Computed values

Compound & Symmetry & Case & Method & Remark & Result \\
\hline
TaMoFe$_4$ intermetallic & P$\bar{3}$m1, trigonal & (10$\bar{1}$0) face, 4.0 Å thick film & PBEsol & - & DOS within ~0.2 eV of E$_F$ 1.309 states/eV per atom; near-E$_F$ spin polarization -34.59 %; largest single-site spin moment (m$_{max}$) 2.287 μB \\
magnesium cadmium zinc telluride (MgCdZn$_2$Te$_4$) & Pm, monoclinic & substitutional As on the Te site (As$_{Te}$) (next to 1 Cd, 2 Mg and 1 Zn), x_As = 6.25% & optPBE-vdW & doubtful & net spin magnetization integrated over the cell 0.497 μB; largest single-site spin moment (m$_{max}$) 0.079 μB \\
ZrSiO4 & I41/amd & Cr substituting for Si, 1 in 8 & r2SCAN & doubtful & largest single-site spin moment (m$_{max}$) 1.556 μB \\
Mg$_5$RhAg intermetallic & P4/mmm, tetragonal & neutral Rh vacancy (V$_{Rh}$), supercell of 28 atoms & PBEsol & - & DOS within ~0.4 eV of E$_F$ 0.427 states/eV per atom \\
Hf$_2$CSb(11$\bar{2}$0) surface & R$\bar{3}$m, rhombohedral & 8.5 Å thick film & PBEsol & - & E$_{vac}$ − E$_F$ 4.11 eV \\
Pd$_3$Ag$_4$ intermetallic & Immm, orthorhombic & - & PBEsol & - & mean atomic volume 15.6 A^3/atom \\
beryllium zinc telluride (BeZn$_3$Te$_4$) & P$\bar{4}$m2, tetragonal & substitutional Sb on the Te site (Sb$_{Te}$) (next to 2 Be and 2 Zn), 1 in every 16 substituted & mTASK & - & computed largest energy gap near the Fermi level 2.584 eV; computed energy gap between occupied and unoccupied states 0.000 eV \\
RbLi2BiCl6 & R-3 & - & HISS & - & computed smallest direct gap 5.183 eV \\